DFT results

## Pd₂In₃ in P-3m1
PBEsol results
electronic DOS in a window of about ±0.2 eV centered on the Fermi energy: 0.297 states/eV per atom
orientationally averaged unscreened plasma frequency: 5.645 eV
ω_p (basal plane): 6.032 eV
ħω_p,c: 4.776 eV
(ρλ)_avg over directions: 14.70 10⁻¹⁶ Ω m²
(ρλ)_ab: 13.21 10⁻¹⁶ Ω m²

## Co₂HfSi₂ in I4/mmm
LDA results
electronic DOS in a window of about ±0.2 eV centered on the Fermi energy: 0.501 states/eV per atom

## ZnCd2 in Fm-3m
r2SCAN+rVV10 results
remark: doubtful
electronic DOS in a window of about ±0.2 eV centered on the Fermi energy: 0.331 states/eV per atom
average band velocity magnitude at E_F: 13.53 10⁵ m/s

## Y₂NiZnSi₂ in Pmm2, under 7.5 GPa
r2SCAN results
electronic DOS in a window of about ±0.2 eV centered on the Fermi energy: 0.550 states/eV per atom

## Sc₂Ru₃Ga in Cmmm
HSE12s results
electronic DOS in a window of about ±0.2 eV centered on the Fermi energy: 0.503 states/eV per atom

## CV2 in P-3m1
HSE12 results
electronic DOS in a window of about ±0.2 eV centered on the Fermi energy: 0.294 states/eV per atom

## Eu₄SSe₂Te in Cmmm
r2SCAN+SOC results
electronic DOS in a window of about ±0.2 eV centered on the Fermi energy: 1.389 states/eV per atom
largest local magnetic moment (spin contribution): 6.504 Bohr magnetons
largest orbital moment magnitude on any atom: 0.238 Bohr magnetons

## Lu₄N₃ in I4/mmm, at the lattice parameters of Y₄N₃
r2SCAN results
electronic DOS in a window of about ±0.2 eV centered on the Fermi energy: 0.338 states/eV per atom

## BaGa₃Si in I4mm
r2SCAN results
electronic DOS in a window of about ±0.2 eV centered on the Fermi energy: 0.184 states/eV per atom
orientationally averaged unscreened plasma frequency: 4.676 eV
ω_p (basal plane): 5.546 eV
ħω_p,c: 2.018 eV
(ρλ)_avg over directions: 24.73 10⁻¹⁶ Ω m²
(ρλ)_ab: 17.98 10⁻¹⁶ Ω m²

## Ta₄W in R-3m, -4.5% [11-20] uniaxial strain
PBEsol results
electronic DOS in a window of about ±0.2 eV centered on the Fermi energy: 1.021 states/eV per atom
E_strain: 21.21 meV atom⁻¹
uniaxial stress (tension positive): -8.421 GPa

## Ti₃MoRh₂ in P4/mmm
LDA results
electronic DOS in a window of about ±0.2 eV centered on the Fermi energy: 0.712 states/eV per atom

## TiCu₂Al in P4/mmm
LAK results
electronic DOS in a window of about ±0.2 eV centered on the Fermi energy: 0.766 states/eV per atom
average band velocity magnitude at E_F: 3.703 10⁵ m/s

## B2 AuMg in Pm-3m, (001) plane strained biaxially by +2.25%
AM05+SOC results
electronic DOS in a window of about ±0.2 eV centered on the Fermi energy: 0.287 states/eV per atom
average band velocity magnitude at E_F: 12.87 10⁵ m/s
E_strain: 1.935 meV atom⁻¹
average in-plane stress (tensile positive): 1.448 GPa

## Zr3Se4Te2 in P3m1
HSE06+D3(BJ) results
electronic DOS in a window of about ±0.2 eV centered on the Fermi energy: 0.128 states/eV per atom

## SnTaF₆ in Fm-3m
r2SCAN+rVV10 results
electronic DOS in a window of about ±0.2 eV centered on the Fermi energy: 1.533 states/eV per atom

## Co2Zn2Ge in P-3m1
TPSS results
electronic DOS in a window of about ±0.2 eV centered on the Fermi energy: 0.616 states/eV per atom